Computed values

CHGNet 0.3.0 (machine-learned potential) run on Pb2SeTe (R-3m) (remark: without LO-TO splitting) finished: top zone-centre optical mode = 107 cm^-1
vdW-DF3-opt2 run on RhNiHg2 (P4/mmm) (remark: without LO-TO splitting) finished: top zone-centre optical mode = 196 cm^-1
SG4 run on TiV₂C₂ (No. 166) (remark: without LO-TO splitting) finished: top zone-centre optical mode = 678 cm^-1
HSE06+D3(BJ) run on InBiS₃ (No. 36) (remark: without LO-TO splitting) finished: top zone-centre optical mode = 311 cm^-1
AM05 run on MnRh (Pm-3m) (remark: without LO-TO splitting) finished: top zone-centre optical mode = 236 cm^-1
DFT (PBEsol) run on ordered BaZn₂AlSi₀.₅Ge₀.₅ (No. 38) (remark: without LO-TO splitting) finished: top zone-centre optical mode = 337 cm^-1
hybrid DFT (HSE06) run on WMoCrC₃ (No. 174) (remark: without LO-TO splitting) finished: top zone-centre optical mode = 704 cm^-1
DFT (PBEsol) run on GaAl₂N₃ (No. 164), pressure: 4 GPa (remark: without LO-TO splitting) finished: top zone-centre optical mode = 776 cm^-1